1. PbCu2La2(061) (space group #65): DFT (r2SCAN) specific surface energy 0.87 J/m2
2. rorisite (CaClF) (space group P4/nmm), (001) surface: DFT (r2SCAN) specific surface energy 0.15 J/m2
3. Dy3Os4Zn5Al7 (space group P63/mmc), (0001) surface: DFT (r2SCAN) specific surface energy 1.52 J/m2
4. Hf3ScCaN5(301) (space group #12): DFT (r2SCAN) specific surface energy 1.44 J/m2
5. Sc11Lu4O21(001) (space group #2): DFT (PBEsol) specific surface energy 1.35 J/m2
6. SnCaCs2Br6(010) (space group #14): r2SCAN+rVV10 (remark: perhaps lowered by a distortion) specific surface energy 0.23 J/m2
7. Ag24OS7Br8(010) (space group #2): DFT (r2SCAN) specific surface energy 0.13 J/m2
8. Os4Nd3Ge13(210) (space group #223): DFT (r2SCAN) specific surface energy 1.14 J/m2
9. C54 TiGe2(111) (space group #70): DFT (r2SCAN) specific surface energy 1.26 J/m2
10. Sc3Hf2B4N3 (space group P63mc), (10-10) surface: DFT (r2SCAN) specific surface energy 2.89 J/m2
11. Ta3VC4 (space group Pm-3m), (100) surface: DFT (r2SCAN) specific surface energy 1.68 J/m2
12. Fe2ScTbSi4(001) (space group #11), spin polarisation off: DFT (r2SCAN) specific surface energy 1.67 J/m2
13. Al3VZr2(12-32) (space group #166): DFT (PBEsol) specific surface energy 2.07 J/m2
14. W2O9B2(0001) (space group #167): DFT (r2SCAN) specific surface energy 0.04 J/m2
15. PdB(110) (space group #63): DFT (r2SCAN) specific surface energy 1.28 J/m2
16. ordered Sb2Te0.5Se2.5(031) (space group #31): r2SCAN+rVV10 specific surface energy 0.27 J/m2
17. V3SnPb3NaO12(11-21) (space group #147): DFT (r2SCAN) specific surface energy 0.39 J/m2
18. gamma2-Al8Mn5(11-20): DFT (r2SCAN) specific surface energy 1.36 J/m2
19. Ir2Si(100) (space group #225): DFT (r2SCAN) specific surface energy 2.29 J/m2
20. Sr12Ti10GeSiO36 (space group P2/m), (102) surface: DFT (r2SCAN) specific surface energy 1.27 J/m2
21. SbBF8(110) (space group #63): r2SCAN+rVV10 specific surface energy 0.11 J/m2
22. wurtzite InAs(21-30): r2SCAN+rVV10 specific surface energy 0.63 J/m2; vs experiment: InAs (F-43m): surface energy = 0.43 J/m² (single crystal, (110) face, indentation)
23. PbAl7Ga7ZnAs16(100) (space group #5): DFT (r2SCAN) specific surface energy 0.91 J/m2
24. In8AlAs9 (space group I-4m2), (110) surface: r2SCAN+rVV10 specific surface energy 0.89 J/m2
25. CuNbO3 (space group C2/m), (11-1) surface: r2SCAN+U+rVV10 specific surface energy 0.71 J/m2
26. RuNbTa2(211) (space group #225): DFT (r2SCAN) specific surface energy 2.96 J/m2
27. HoPdGa2 (space group Cmcm), (112) surface: DFT (r2SCAN) specific surface energy 1.35 J/m2
28. CuGeSbTe (space group P3m1), (0001) surface: r2SCAN+rVV10 specific surface energy 0.46 J/m2
29. Sc2O3(100) (space group #12): r2SCAN+rVV10 specific surface energy 1.33 J/m2
30. Cu4La4O4SeS3(110) (space group #99): DFT (r2SCAN) (remark: perhaps lowered by a distortion) specific surface energy 1.21 J/m2
31. Mo3ScB8(011) (space group #69): DFT (r2SCAN) specific surface energy 2.21 J/m2
32. AlGaGeO5(015) (space group #62): DFT (r2SCAN) specific surface energy 0.81 J/m2